{"formula": "tetragonal Zn2VO(PO4)2", "sg": "I4cm, tetragonal", "case": "(100) slab, half a plane of VO termination above O", "xc": "r2SCAN+U", "energy of filled surface states above the top of the valence band [eV]": 0.32, "isotropic surface stress f (tensile positive) [N/m]": 1.3}
{"formula": "orthorhombic K2NaAlP2", "sg": "Ibam, orthorhombic", "case": "(101) slab, P termination above K2NaAl", "xc": "r2SCAN+rVV10", "energy of filled surface states above the top of the valence band [eV]": 0.12, "energy of the lowest unoccupied surface state below the CBM [eV]": 0.45, "isotropic surface stress f (tensile positive) [N/m]": 0.1}
{"formula": "orthorhombic SrCu2S2", "sg": "Pnma, orthorhombic", "case": "(100) slab, half a plane of Sr termination above S", "xc": "r2SCAN", "energy of filled surface states above the top of the valence band [eV]": 0.49, "isotropic surface stress f (tensile positive) [N/m]": -0.7}
{"formula": "monoclinic Sr9Cu2Zn4O14", "sg": "C2/m, monoclinic", "case": "(20-1) slab, O termination above O and Sr", "xc": "r2SCAN", "energy of filled surface states above the top of the valence band [eV]": 1.09, "energy of the lowest unoccupied surface state below the CBM [eV]": 0.54, "isotropic surface stress f (tensile positive) [N/m]": -1.2}
{"formula": "defect chalcopyrite CdGa2Se4", "sg": "I-4, tetragonal", "case": "(100) slab, Se termination above Se and CdGa2", "xc": "r2SCAN+rVV10", "energy of filled surface states above the top of the valence band [eV]": 0.66, "isotropic surface stress f (tensile positive) [N/m]": 0.0}
{"formula": "orthorhombic Cs3AsSe4", "sg": "Pnma, orthorhombic", "case": "(011) slab, Se termination above Cs", "xc": "r2SCAN+rVV10", "energy of filled surface states above the top of the valence band [eV]": 0.20, "isotropic surface stress f (tensile positive) [N/m]": -0.1}
{"formula": "SrAs2O6", "sg": "P63/mcm", "case": "(10-12) surface, ending in 2 O over As", "xc": "r2SCAN", "energy of filled surface states above the top of the valence band [eV]": 0.71, "isotropic surface stress f (tensile positive) [N/m]": 0.8}
{"formula": "monoclinic ZnB2O4", "sg": "C2/c, monoclinic", "case": "(010) slab, 2 O termination above Zn and 2 B", "xc": "r2SCAN", "energy of filled surface states above the top of the valence band [eV]": 0.74, "energy of the lowest unoccupied surface state below the CBM [eV]": 0.24, "isotropic surface stress f (tensile positive) [N/m]": 1.8}
{"formula": "erniggliite (Tl2SnAs2S6)", "case": "(10-11) slab, S termination above Tl", "xc": "r2SCAN+rVV10", "energy of filled surface states above the top of the valence band [eV]": 0.14, "isotropic surface stress f (tensile positive) [N/m]": 0.6}
{"formula": "orthorhombic Cd4OS3", "sg": "Pmn2_1, orthorhombic", "case": "(010) slab, Cd2S2 termination above CdO", "xc": "r2SCAN", "energy of filled surface states above the top of the valence band [eV]": 0.32, "isotropic surface stress f (tensile positive) [N/m]": 0.2}
{"formula": "orthorhombic Mg2GeS4", "sg": "Pnma, orthorhombic", "case": "(100) slab, Mg termination above 2 S", "xc": "r2SCAN", "energy of filled surface states above the top of the valence band [eV]": 0.40, "isotropic surface stress f (tensile positive) [N/m]": -1.3}
{"formula": "rhombohedral MnPSe3", "sg": "R-3, rhombohedral", "case": "(01-12) slab, P termination above 2 Se", "xc": "r2SCAN+rVV10", "energy of filled surface states above the top of the valence band [eV]": 0.17, "energy of the lowest unoccupied surface state below the CBM [eV]": 0.80, "isotropic surface stress f (tensile positive) [N/m]": 0.5}
{"formula": "brookite TiO2", "sg": "Pbca", "case": "(021) surface, ending in 2 O over Ti2O", "xc": "r2SCAN", "energy of filled surface states above the top of the valence band [eV]": 0.18, "isotropic surface stress f (tensile positive) [N/m]": -0.2}
{"formula": "monoclinic CaMoO4", "sg": "C2/m, monoclinic", "case": "(010) slab, 2 O (out of 6 O) termination above Ca, half a plane of Mo, 4 O (out of 6 O) and Ca2Mo2O4", "xc": "r2SCAN", "energy of filled surface states above the top of the valence band [eV]": 0.11, "isotropic surface stress f (tensile positive) [N/m]": 0.4}
{"formula": "monoclinic BaSiO3", "sg": "C2/c, monoclinic", "case": "(10-1) slab, O termination above Ba", "xc": "r2SCAN", "energy of filled surface states above the top of the valence band [eV]": 0.62, "isotropic surface stress f (tensile positive) [N/m]": 0.5}
{"formula": "tetragonal CdBeO2", "sg": "I-42d, tetragonal", "case": "(110) slab, O termination above CdBe", "xc": "r2SCAN", "energy of filled surface states above the top of the valence band [eV]": 0.11, "isotropic surface stress f (tensile positive) [N/m]": 0.5}
{"formula": "orthorhombic NaNb3O8", "sg": "Ibam, orthorhombic", "case": "(101) slab, half a plane of O termination above O", "xc": "r2SCAN", "energy of filled surface states above the top of the valence band [eV]": 0.24, "isotropic surface stress f (tensile positive) [N/m]": 2.8}
{"formula": "monoclinic SrSi(AsO4)2", "sg": "C2/m, monoclinic", "case": "(11-2) slab, O termination above O", "xc": "r2SCAN", "energy of filled surface states above the top of the valence band [eV]": 0.31, "isotropic surface stress f (tensile positive) [N/m]": 1.3}
{"formula": "monoclinic CaNiSi2O6", "sg": "C2/c, monoclinic", "case": "(110) slab, O (out of SiO2) termination above SiO (out of SiO2) and O", "xc": "r2SCAN+U", "energy of filled surface states above the top of the valence band [eV]": 0.61, "energy of the lowest unoccupied surface state below the CBM [eV]": 1.20, "isotropic surface stress f (tensile positive) [N/m]": 2.2}
{"formula": "orthorhombic Ir2S3", "sg": "Pbcn, orthorhombic", "case": "(010) slab, S termination above 2 S", "xc": "r2SCAN", "energy of filled surface states above the top of the valence band [eV]": 0.40, "energy of the lowest unoccupied surface state below the CBM [eV]": 0.45, "isotropic surface stress f (tensile positive) [N/m]": 1.6}
{"formula": "matlockite-type BaClF", "case": "(101) slab, Cl termination above F", "xc": "r2SCAN", "energy of filled surface states above the top of the valence band [eV]": 0.39, "isotropic surface stress f (tensile positive) [N/m]": 0.8}
{"formula": "orthorhombic K2AgTaS4", "sg": "Fddd, orthorhombic", "case": "(010) slab, 2 S termination above K2AgTa", "xc": "r2SCAN+rVV10", "energy of filled surface states above the top of the valence band [eV]": 0.53, "isotropic surface stress f (tensile positive) [N/m]": -0.2}
{"formula": "Sr5Ga6O14", "sg": "P21/c", "case": "(001) surface, ending in half a plane of Sr over Sr", "xc": "r2SCAN", "energy of filled surface states above the top of the valence band [eV]": 0.34, "isotropic surface stress f (tensile positive) [N/m]": -1.2}
{"formula": "monoclinic Sr2BN2I", "sg": "P2_1/m, monoclinic", "case": "(210) slab, 2 N termination above SrN2", "xc": "r2SCAN", "energy of filled surface states above the top of the valence band [eV]": 0.30, "isotropic surface stress f (tensile positive) [N/m]": -0.1}
{"formula": "alpha-ZnP2O6", "case": "(100) slab, 2 O termination above P and O", "xc": "r2SCAN", "energy of filled surface states above the top of the valence band [eV]": 2.07, "isotropic surface stress f (tensile positive) [N/m]": -0.3}
{"formula": "orthorhombic MgCd2Se2S", "sg": "Cmc2_1, orthorhombic", "case": "(310) slab, CdSe termination above MgCdSeS", "xc": "r2SCAN+rVV10", "energy of filled surface states above the top of the valence band [eV]": 0.19, "isotropic surface stress f (tensile positive) [N/m]": 0.0}
{"formula": "orthorhombic Ba2MgHfSe5", "sg": "Cmc2_1, orthorhombic", "case": "(100) slab, Ba2MgHfSe5 termination above Ba2MgHfSe5", "xc": "r2SCAN+rVV10", "energy of filled surface states above the top of the valence band [eV]": 0.33, "isotropic surface stress f (tensile positive) [N/m]": 0.2}
{"formula": "monoclinic GdNbO4", "sg": "C2/c, monoclinic", "case": "(110) slab, GdO termination above O", "xc": "r2SCAN", "energy of filled surface states above the top of the valence band [eV]": 0.12, "isotropic surface stress f (tensile positive) [N/m]": 1.6}
{"formula": "triclinic FeB2O4", "sg": "P-1, triclinic", "case": "(001) slab, O termination above B", "xc": "r2SCAN+U", "energy of filled surface states above the top of the valence band [eV]": 0.19, "energy of the lowest unoccupied surface state below the CBM [eV]": 0.27, "isotropic surface stress f (tensile positive) [N/m]": 0.0}
{"formula": "rhombohedral Ba2CaC6O6N6", "sg": "R-3, rhombohedral", "case": "(0001) slab, Ba termination above C3O3N3", "xc": "r2SCAN", "energy of filled surface states above the top of the valence band [eV]": 0.22, "isotropic surface stress f (tensile positive) [N/m]": -1.2}
{"formula": "La2OSe2", "sg": "Pnma", "case": "(101) surface, ending in Se (out of LaSe) over La (out of LaSe) and Se", "xc": "r2SCAN+rVV10", "energy of filled surface states above the top of the valence band [eV]": 0.21, "isotropic surface stress f (tensile positive) [N/m]": -0.1}
{"formula": "rhombohedral CoRuF6", "sg": "R-3, rhombohedral", "case": "(01-12) slab, half a plane of F termination above 2 F, CoRu, 2 F, 2 F and 2 F", "xc": "r2SCAN+U", "energy of filled surface states above the top of the valence band [eV]": 0.25, "isotropic surface stress f (tensile positive) [N/m]": 0.5}